low-density amorphous InGaZnO4 (4.75 g/cm³), In atom (neighbours O at 2.07, 2.09, 2.12, 2.17 and 2.28 Å; nearest metal Zn at 3.08 Å; 7.76 Å from the defect) at an O vacancy (charge +1; the missing O was bonded to 2 In, 1 Ga and 1 Zn; nearest metals Ga at 1.9 Å, Zn at 2.4 Å, In at 2.7 Å, In at 2.8 Å and Zn at 3.4 Å) by HSE06 on r2SCAN geometries (remark: not checked against measurements; a learned potential made the glass; this method's Ga and In couplings were 30 to 70% too small in two measured radicals; the isotropic part lacks core polarization; this form is never the stable one in HSE06) => isotropic hyperfine parameter a for In-115 59.5 MHz, ¹¹⁵In hyperfine coupling tensor principal component (smallest in magnitude) 58.7 MHz, principal value of A(¹¹⁵In) with the second-largest magnitude 58.9 MHz, ¹¹⁵In hyperfine interaction along the principal axis of strongest coupling 61.0 MHz
2×1-reconstructed clean Ge(001) surface at −3.0% biaxial in-plane strain, neutral B atom on Ge's site, 1.20 nm² supercell by rev-vdW-DF2//r2SCAN+rVV10 (remark: r2SCAN+rVV10 missed its lab check) => energy change on moving the atom from the ninth to the sixth layer -0.01 eV